Q: What does r2SCAN+rVV10 shifted to the HSE06 gap give for C8H6ClNO3 (P43)?
A: The direct absorption edge (α = 1 μm⁻¹) is 5.35 eV, the theoretical optical absorption onset relative to Eg is 0.20 eV, the direct absorption edge (α = 10 μm⁻¹) is 5.55 eV, the direct absorption coefficient at 589 nm is 0.00 per μm and the theoretical maximum power conversion efficiency of a 0.5 μm thick solar cell from direct absorption is 0.0 %.

Task: estimate the r²SCAN result for TiTaB3 (Cmcm).
Answer: lightness in the CIE L*a*b* color space 77, colour parameter a* 1, CIELAB b* (+ yellow, − blue) 2 and CIE 1976 a,b chroma 2

Task: estimate the r2SCAN+rVV10 result for BaAu2SnSe4 (I222).
Answer: average Bader volume per Ba atom 29.0 Å³, average Bader volume per Au atom 27.4 Å³, average Bader volume per Sn atom 20.1 Å³ and average Bader volume per Se atom 31.5 Å³

Q: What does r²SCAN give for Tm3Mg2Al2 (Cmmm)?
A: The absorption cross section per unit volume of a small sphere in water from 400 to 700 nm is 20 μm²/μm³ and the absorption cross section per unit volume of a small sphere in water from 700 to 1350 nm is 5.6 μm²/μm³.

Task: estimate the r²SCAN result for Ge2B2O5 (P1).
Answer: atomic volume 12.2 Å3/atom

Q: What does r²SCAN give for ScRhSi (Pnma)?
A: The Vzz at the Sc nucleus is -1.48 ×10²¹ V/m², the EFG asymmetry (Sc) is 0.56, the abs(CQ) for Sc is 7.88 MHz, the highest Sc NQR frequency is 1.63 MHz, the Vzz at the Rh nucleus is 4.62 ×10²¹ V/m² and the EFG asymmetry (Rh) is 0.87.

Q: What does r2SCAN+rVV10 give for Ca4AsTe2Cl (P2/m)?
A: The ΔEf is -1.91 eV per atom.

Task: estimate the r²SCAN result for cubic LaH2.
Answer: wavelength at the reflectance minimum 460 nm and minimum reflectance of the dip 8 %

Q: What does r2SCAN+U give for K3Ca2PuO6 (C2/m)?
A: The 2p-projected electron count per O site in the occupied bands is 5.1 and the occupied O 2p band center relative to the valence band maximum is -1.79 eV.

Task: estimate the r²SCAN result for (H3O)(H2)Cl·2H2O (Cc).
Answer: electronic band gap at the r2SCAN level without SOC 6.74 eV

Q: What does r²SCAN give for NiGe (P4/nmm)?
A: The ΔEf is -0.14 eV per atom.

Q: What does r2SCAN+rVV10 give for Li2BaGeTeS3 (Cm)?
A: The mean Bader effective charge QB of Li is 0.89 e, the mean Bader effective charge QB of Ba is 1.48 e, the mean Bader effective charge QB of Ge is 1.22 e, the mean Bader effective charge QB of Te is -0.94 e and the mean Bader effective charge QB of S is -1.18 e.

Task: estimate the r2SCAN+U result for LuTiF6 (Immm).
Answer: atomic volume 17.3 Å3/atom

Task: estimate the r2SCAN+rVV10 shifted to the HSE06 gap result for RbAg2Cd2Cl7 (I4/mmm).
Answer: index of refraction at 589 nm for light polarized perpendicular to the c-axis 1.90 and refractive index nc at 589 nm 1.88

Q: What does r²SCAN give for Ti2Rh5Si (Pbam)?
A: The unscreened intraband plasma energy is 2.61 eV, the lowest principal unscreened plasma frequency is 1.99 eV, the energy of the lowest plasmon mode is 22.53 eV, the percentage of solar radiation absorbed by an opaque slab is 43 %, the visible light transmission (VLT) through a 10 nm film is 13 % and the width of the hyperbolic region is 0.00 eV.

Task: estimate the r²SCAN result for Mn3Ir5 (Cmmm).
Answer: manganese 3d density of states at the Fermi energy per eV per manganese atom 0.44 and iridium 5d density of states at the Fermi energy per eV per iridium atom 0.89

Q: What does r2SCAN+rVV10 give for CaMo2O5(SeO3)2 (P-1)?
A: The mdh* is 4.5 m0, the effective density of states at the valence band edge at 300 K is 2.4e+20 per cm³ and the splitting of the top two valence bands is 0.17 eV.

Task: estimate the r²SCAN result for MgPtGe2 (Cmcm).
Answer: lightness in the CIE L*a*b* color space 79, colour parameter a* 2, CIELAB b* (+ yellow, − blue) -3 and CIE 1976 a,b chroma 4

Task: estimate the HSE result for C24H32N2O4 (P-1).
Answer: theoretical minimum direct energy gap 3.52 eV and theoretical Eg^SOC 3.48 eV

Q: What does r²SCAN give for Mg2Ag7InSb2 (Cmmm)?
A: The atomic volume is 19.9 Å3/atom.

Q: What does HSE give for C2H7N7 (Pnma)?
A: The theoretical band gap is 6.34 eV.

Task: estimate the r2SCAN + SOC result for dolomite-type BaSn(BO3)2.
Answer: spin splitting ΔEVB 0.00 meV, spin-splitting parameter α of the valence band 0.00 eV Å, spin splitting of the conduction band 0.00 meV and linear spin-splitting coefficient of the conduction band 0.00 eV Å

Q: What does r²SCAN give for sulvanite Cu3VS4?
A: The 3d-projected electron count per Cu site in the occupied bands is 9.6, the occupied Cu 3d band center relative to the valence band maximum is -2.52 eV, the 3d-projected electron count per V site in the occupied bands is 3.9, the occupied V 3d band center relative to the valence band maximum is -3.07 eV, the 3p-projected electron count per S site in the occupied bands is 4.7 and the occupied S 3p band center relative to the valence band maximum is -3.84 eV.

Q: What does r²SCAN give for MgHfZr2N4 (P2/m)?
A: The mean Bader effective charge QB of Mg is 1.73 e, the mean Bader effective charge QB of Hf is 2.20 e, the mean Bader effective charge QB of Zr is 2.06 e and the mean Bader effective charge QB of N is -2.01 e.